Simulation summary

* MgCuAl (Imma): r2SCAN imaginary part of the interband dielectric function at 3 eV 11, imaginary part of the interband dielectric function at 5 eV 4.6
* Bi2PdO5 (Pnma, No. 62): r2SCAN average Bader volume of Bi 20.6 Å³, average Bader volume of Pd 11.1 Å³, average Bader volume of O 13.4 Å³